Computed values

We ran PBEsol+DMFT on L12 Ni3In (uniaxially strained by +1.2% along [001]) and found that its largest persistent d-electron local moment in the paramagnet is 0.210 μB, its max. instantaneous d moment is 1.002 μB and its quasiparticle mass enhancement 1/Z is 1.913.

We ran PBEsol+DMFT on La2NiPtBi2 (space group P-4m2) and found that its largest persistent d-electron local moment in the paramagnet is 0.000 μB and its max. instantaneous d moment is 0.959 μB.

When Sc5Co4Ni (space group P4/mmm) (+2.4% uniaxial strain along [100]) is calculated with PBEsol+DMFT, the largest persistent d-electron local moment in the paramagnet is 0.323 μB, the max. instantaneous d moment is 1.444 μB and the quasiparticle mass enhancement 1/Z is 1.561.

We ran PBEsol+DMFT on Ti3SnC (space group Pm-3m) and found that its largest persistent d-electron local moment in the paramagnet is 0.250 μB, its max. instantaneous d moment is 1.630 μB and its quasiparticle mass enhancement 1/Z is 1.273.

When MoAlSi (space group Fdd2) is calculated with PBEsol+DMFT, the largest persistent d-electron local moment in the paramagnet is 0.176 μB, the max. instantaneous d moment is 1.734 μB and the quasiparticle mass enhancement 1/Z is 1.123.

We ran PBEsol+DMFT on TiTa2 (space group I4/mmm) and found that its largest persistent d-electron local moment in the paramagnet is 0.272 μB, its max. instantaneous d moment is 1.632 μB and its quasiparticle mass enhancement 1/Z is 1.098.

When Ti2Co (space group I4/mcm) (on the lattice of Zr2Co) is calculated with PBEsol+DMFT, the largest persistent d-electron local moment in the paramagnet is 0.297 μB, the max. instantaneous d moment is 1.681 μB and the quasiparticle mass enhancement 1/Z is 1.363.

We ran PBEsol+DMFT on beta-molybdenum monoboride (space group Cmcm) (-1.6% (001) biaxial strain) and found that its largest persistent d-electron local moment in the paramagnet is 0.064 μB, its max. instantaneous d moment is 1.711 μB and its quasiparticle mass enhancement 1/Z is 1.083.

We ran PBEsol+DMFT on CsCl-type CoSi (space group Pm-3m) (-0.75% biaxial strain in the (001) plane) and found that its largest persistent d-electron local moment in the paramagnet is 0.249 μB, its max. instantaneous d moment is 1.312 μB and its quasiparticle mass enhancement 1/Z is 1.432.

When CdHg2Mn2O5 (space group R3m) is calculated with PBEsol+DMFT, the largest persistent d-electron local moment in the paramagnet is 4.796 μB and the max. instantaneous d moment is 4.816 μB.

We ran PBEsol+DMFT on Mo2AlC MAX phase (space group P63/mmc) and found that its largest persistent d-electron local moment in the paramagnet is 0.097 μB, its max. instantaneous d moment is 1.743 μB and its quasiparticle mass enhancement 1/Z is 1.105.

When La2NiZnC (space group P4/mmm) is calculated with PBEsol+DMFT, the largest persistent d-electron local moment in the paramagnet is 0.085 μB, the max. instantaneous d moment is 1.103 μB and the quasiparticle mass enhancement 1/Z is 1.084.

When copper metasilicate (space group Pmma) ([010] axis strained by +3%, remaining dimensions unchanged) is calculated with PBEsol+DMFT (remark: not the ground state), the largest persistent d-electron local moment in the paramagnet is 0.861 μB and the max. instantaneous d moment is 0.939 μB.

We ran PBEsol+DMFT on FePt2Ni (space group P4/mmm) (uniaxially strained by -0.75% along [001]) and found that its largest persistent d-electron local moment in the paramagnet is 2.813 μB and its max. instantaneous d moment is 2.978 μB.

We ran PBEsol+DMFT on NbOsP (space group F-43m) and found that its largest persistent d-electron local moment in the paramagnet is 0.000 μB and its max. instantaneous d moment is 1.640 μB.

We ran PBEsol+DMFT on MgMnCo2 (space group P4/mmm) (-2.25% biaxial strain in the (001) plane) and found that its largest persistent d-electron local moment in the paramagnet is 2.645 μB and its max. instantaneous d moment is 3.049 μB.